{"compound": "ScPd6Sb", "space_group": "P4/mmm, tetragonal", "system": "neutral vacancy on the Sc sublattice, 32-atom host supercell, chemical potentials taken from the elemental phases", "method": "PBEsol", "formation enthalpy [eV]": 4.64}
{"compound": "CoNi2Sb", "space_group": "P4/mmm, tetragonal", "system": "neutral vacancy on the Sb sublattice, 32-atom host supercell, chemical potentials taken from the elemental phases", "method": "r2SCAN+rVV10", "formation enthalpy [eV]": 1.51}
{"compound": "CaZrN2", "space_group": "R-3m", "system": "neutral N vacancy, 28-atom cell, from the pure elements", "method": "LDA", "remark": "doubtful: it includes the strain energy of another functional's geometry", "formation enthalpy [eV]": 4.25}
{"compound": "SnGeSe2", "space_group": "P3m1, trigonal", "system": "neutral Ge-on-Sn antisite defect (site 2 of 3), 36-atom host supercell, chemical potentials taken from the elemental phases", "method": "r2SCAN", "formation enthalpy [eV]": 0.45}
{"compound": "MnAlB", "space_group": "C2/m, monoclinic", "system": "neutral interstitial H, 36-atom host supercell, chemical potentials taken from the elemental phases", "method": "PBEsol", "formation enthalpy [eV]": 0.31}
{"compound": "AuCu2Sn3", "space_group": "P-3m1, trigonal", "system": "neutral vacancy on the Sn sublattice (site 1 of 3), 36-atom host supercell, chemical potentials taken from the elemental phases", "method": "HSE06", "remark": "doubtful: it includes the strain energy of another functional's geometry", "formation enthalpy [eV]": 1.48}
{"compound": "La5Si3O", "space_group": "Fmmm", "system": "neutral La vacancy (17-fold site), 36-atom cell, from the pure elements", "method": "N12", "remark": "doubtful: it includes the strain energy of another functional's geometry", "formation enthalpy [eV]": 3.04}
{"compound": "In7P2Sb5", "space_group": "Cm, monoclinic", "system": "neutral vacancy on the In sublattice (site 7 of 7), 42-atom host supercell, chemical potentials taken from the elemental phases", "method": "r2SCAN+rVV10", "remark": "doubtful: it includes the strain energy of another functional's geometry", "formation enthalpy [eV]": 2.93}
{"compound": "MgCd2S3", "space_group": "P3m1", "system": "neutral S vacancy (next to 4 Cd), 24-atom cell, from the pure elements", "method": "r2SCAN+D4", "remark": "doubtful: it includes the strain energy of another functional's geometry", "formation enthalpy [eV]": 3.27}
{"compound": "Ba2PdCuAl6", "space_group": "R-3m, rhombohedral", "system": "neutral vacancy on the Al sublattice, 40-atom host supercell, chemical potentials taken from the elemental phases", "method": "PBEsol", "formation enthalpy [eV]": 1.13}
{"compound": "Cs2Li2ZrSe4", "space_group": "C222, orthorhombic", "system": "neutral vacancy on the Li sublattice (site 2 of 2), 36-atom host supercell, chemical potentials taken from the elemental phases", "method": "GAM", "remark": "doubtful: it includes the strain energy of another functional's geometry", "formation enthalpy [eV]": 2.39}
{"compound": "TiMnPd6", "space_group": "P4/mmm, tetragonal", "system": "neutral vacancy on the Pd sublattice (next to 8 Pd and 4 Ti), 32-atom host supercell, chemical potentials taken from the elemental phases", "method": "PBEsol", "formation enthalpy [eV]": 1.97}
{"compound": "V2Cr3", "space_group": "I4/mmm, tetragonal", "system": "neutral vanadium-on-Cr antisite defect (14-fold site), 25-atom cell, V-rich growth conditions", "method": "optB88-vdW", "remark": "doubtful: it includes the strain energy of another functional's geometry", "formation enthalpy [eV]": -0.06}
{"compound": "Cr2ZnC", "space_group": "P6_3/mmc, hexagonal", "system": "neutral vacancy on the C sublattice, 32-atom host supercell, chemical potentials taken from the elemental phases", "method": "MACE-MPA-0 (machine-learned potential)", "formation enthalpy [eV]": 1.14}
{"compound": "ScSeS", "space_group": "C2/m, monoclinic", "system": "neutral interstitial H, 36-atom host supercell, chemical potentials taken from the elemental phases", "method": "SOGGA", "remark": "doubtful: it includes the strain energy of another functional's geometry", "formation enthalpy [eV]": 0.52}
{"compound": "Y8CTe3S3", "space_group": "R-3m", "system": "neutral Te vacancy, 30-atom cell, from the pure elements", "method": "HSE06", "remark": "doubtful: it includes the strain energy of another functional's geometry", "formation enthalpy [eV]": 3.72}
{"compound": "TcBr3 (technetium(III) bromide)", "space_group": "Pmmn, orthorhombic", "system": "neutral vacancy on the Br sublattice (site 3 of 4), 32-atom cell, Br-rich growth conditions", "method": "PET-OMat-S (machine-learned potential)", "remark": "doubtful: it includes the strain energy of another functional's geometry", "formation enthalpy [eV]": 2.16}
{"compound": "TiNb5C3", "space_group": "R3, rhombohedral", "system": "neutral vacancy on the Nb sublattice (site 3 of 3), 36-atom host supercell, chemical potentials taken from the elemental phases", "method": "LDA", "remark": "doubtful: it includes the strain energy of another functional's geometry", "formation enthalpy [eV]": 5.35}
{"compound": "In2Al4PSb5", "space_group": "P1, triclinic", "system": "neutral vacancy on the In sublattice (next to 1 P and 3 Sb), 24-atom host supercell, chemical potentials taken from the elemental phases", "method": "vdW-DF-cx", "remark": "doubtful: it includes the strain energy of another functional's geometry", "formation enthalpy [eV]": 2.23}
{"compound": "SrAu2AgZn2", "space_group": "P-3m1, trigonal", "system": "neutral interstitial Au, 36-atom host supercell, chemical potentials taken from the elemental phases", "method": "vdW-DF2", "remark": "doubtful: it includes the strain energy of another functional's geometry", "formation enthalpy [eV]": 1.04}
{"compound": "WMoGe2Si2", "space_group": "P4/mmm, tetragonal", "system": "neutral vacancy on the Mo sublattice, 24-atom host supercell, chemical potentials taken from the elemental phases", "method": "r2SCAN", "formation enthalpy [eV]": 3.05}
{"compound": "SnClBr", "space_group": "Pnma, orthorhombic", "system": "neutral interstitial H, 24-atom host supercell, chemical potentials taken from the elemental phases", "method": "rVV10", "formation enthalpy [eV]": 2.19}
{"compound": "TiPt3Si6", "space_group": "P3m1, trigonal", "system": "neutral vacancy on the Si sublattice (site 5 of 6), 30-atom host supercell, chemical potentials taken from the elemental phases", "method": "PBEsol", "formation enthalpy [eV]": 1.34}
{"compound": "Mg2Au4Sn", "space_group": "C2/m, monoclinic", "system": "neutral vacancy on the Au sublattice (next to 8 Au and 6 Mg), 42-atom host supercell, chemical potentials taken from the elemental phases", "method": "SOGGA", "remark": "doubtful: it includes the strain energy of another functional's geometry", "formation enthalpy [eV]": 0.99}